Task: estimate the SG4 result for tetragonal Al2GeS [I-42d].
Answer: minimum optical phonon frequency ω_min at the Γ point (imaginary modes negative) 79.51 cm^-1, ε∞ (isotropic average) 10.89 and n_avg (long-wavelength limit, mean over directions) 3.299

Task: estimate the HSE06 result for cubic BaSrCrTaO6 [F-43m] (remark: not the ground state).
Answer: minimum optical phonon frequency ω_min at the Γ point (imaginary modes negative) 86.79 cm^-1